Crystal, Space group, System, Functional, Result
Al₂GaP₃, Imm2, -2% biaxial strain in the (100) plane ({110} of the parent cubic lattice), GGA-PBEsol, unit-cell edge length a 3.785 Å; length of lattice vector b 3.915 Å; c lattice constant 16.04 Å
SnSi₂Ge₃, P3m1, "gallium dopant on a silicon site (GaSi) (site 2 of 2), substituted fraction x = 1/8", PET-OMAD-S (machine-learned potential), substitutional energy -0.16 eV
(100)-oriented NiIrGe₂ surface, Pmn2₁, d_slab = 3.6 Å, GGA-PBE, surface energy per unit area 1.12 J m⁻²
(101̄0)-oriented lonsdaleite Si surface, -, "slab thickness 13.3 Å, H-passivated", HSEsol, CBM depth below vacuum 3.63 eV